Calculated properties

La4RuIn (space group F-43m, No. 216) by r²SCAN (remark: metallic, and in good metals electrons carry most of the heat) => ratio of bulk modulus to shear modulus 2.80, v_l 3.26 km/s, v_t 1.60 km/s, average elastic wave velocity v_m 1.80 km/s, T_Debye 173 K, minimum lattice contribution to the thermal conductivity 0.37 W/(m K)
ScTaNi2Sn2 (space group Pmn21, No. 31) by r²SCAN => formation energy relative to the convex hull 0.0 meV per atom, cohesive energy (E_coh) 5.18 eV atom⁻¹, D_calc 8.84 g/cm^3, formation energy per atom including spin-orbit coupling -0.545 eV atom⁻¹
L10 CoPt (space group P4/mmm, No. 123) by r²SCAN => interband ε_2 averaged over 800–2500 nm 33
Tl2TcOF5 (space group Fmm2, No. 42) by r2SCAN+rVV10 => DOS at E_F with SOC 0.04 per eV per atom
Ca2RhPd3As4 (space group P-4m2, No. 115) by r²SCAN => ρλ figure of merit along the worst transport axis 30.5 ×10⁻¹⁶ Ω m²
Ba2NiOsO6 (space group P-3m1, No. 164) by r2SCAN+U => N(E_F) 0.53 per eV per atom
ScZr2Rh3 (space group P4/mmm, No. 123) by r²SCAN => optical absorption per unit volume of a small spherical particle in water between 400 and 700 nm 18 μm²/μm³, optical absorption per unit volume of a small spherical particle in water between 700 and 1350 nm 6.8 μm²/μm³
AgRuF7 (space group P21/c, No. 14) by r2SCAN+rVV10 => hole mass along the b-axis 0.91 mₑ, hole effective mass along [001] 12 mₑ, hole effective mass perpendicular to the bc plane 38 mₑ
Sc2HfRu3Si3 (space group Amm2) by r²SCAN (remark: metallic, and in good metals electrons carry most of the heat) => electronic thermal conductivity κ_e at 300 K estimated using the Wiedemann-Franz law 13 W/(m K), ratio of bulk modulus to shear modulus 1.68, v_l 6.44 km/s, v_t 3.71 km/s, average elastic wave velocity v_m 4.12 km/s, T_Debye 493 K, minimum lattice contribution to the thermal conductivity 1.2 W/(m K)
Y6NiZn5 (space group Cmmm, No. 65) by r²SCAN => Y 4d contribution to N(E_F) in states per eV per Y atom 0.96, Ni 3d contribution to N(E_F) in states per eV per Ni atom 0.34, Zn 3d contribution to N(E_F) in states per eV per Zn atom 0.015
Ba3SrTe4 (space group Cmmm) by r2SCAN+rVV10 => volume 41.6 A^3/atom
Mg2Pt3Al5 (space group Cmc21, No. 36) by r²SCAN => calculated band gap E_g 0.00 eV
Ba2ScP2 (space group Ibam) by r2SCAN+rVV10 => electric field gradient V_zz at Ba -8.19 ×10²¹ V/m², asymmetry parameter of the electric field gradient at Ba 0.01, magnitude of C_Q(Ba) 46.7 MHz, maximum barium nuclear quadrupole resonance (NQR) frequency 23.4 MHz, electric field gradient V_zz at Sc -3.44 ×10²¹ V/m², asymmetry parameter of the electric field gradient at Sc 0.36
BaMnSe3 (space group C2/c, No. 15) by r2SCAN+rVV10 shifted to the HSE06 gap => n (λ = 589 nm, E at 20° to c) 3.37, index of refraction along b at a wavelength of 589 nm 2.84, index of refraction at 27° to the a-axis for a wavelength of 589 nm 2.99
MnPd14Bi (space group P4/mmm) by r²SCAN => Drude plasma energy ħΩ_p 3.56 eV, v_F,rms 2.66 ×10⁵ m/s, electrical resistivity times electron MFP 11.9 ×10⁻¹⁶ Ω m², lowest free-carrier plasma energy 3.29 eV, maximum Drude plasma frequency 3.69 eV, ρλ product along the best axis 11.3 ×10⁻¹⁶ Ω m²
Pb3P2S8 (space group P213, No. 198) by r2SCAN+rVV10 => formation energy -0.54 eV atom⁻¹